## Hf3Si3N8 (space group C2)
GW (G0W0@r2SCAN) results
calculated minimum direct energy gap: 2.925 eV